Simulation summary

Within ωB97M-V//ωB97X-D3(BJ), the SiBr₃ + SiBrCl₃ abstraction channel of the gas-phase SiBr₄ + SiCl₃ reaction is found to have an enthalpy change from reactants to products at 298 K of -15.7 kJ mol⁻¹, a ΔG_r at 1 bar and 100 °C of -20.7 kJ mol⁻¹, a ΔG_r at 1 bar and 200 °C of -22.2 kJ mol⁻¹, a ΔG_r at 1 bar and 300 °C of -23.8 kJ mol⁻¹ and a ΔG_r at 1 bar and 400 °C of -25.4 kJ mol⁻¹.